Task: estimate the r2SCAN meta-GGA result for ZnAuTbAs2 in P3m1.
Answer: atomic volume 21.0 Å^3/atom

Task: estimate the r2SCAN+rVV10 result for AlAsO3 in P6_322.
Answer: sliding energy barrier 2.42 meV/Å² and sliding barrier ΔE_slide (larger value if there are two inequivalent gaps) 2.42 meV/Å²